* hexagonal Pd<sub>2</sub>Ge, aluminum-on-palladium substitution (Al<sub>Pd</sub>) (4-fold site), dopant: Al, 5.56%: MS-PBEl density of states within about 0.4 eV of the Fermi level 0.213 states/eV per atom
* Ta<sub>2</sub>CN [P-6m2]: PBEsol+SOC density of states within about 0.4 eV of the Fermi level 0.495 states/eV per atom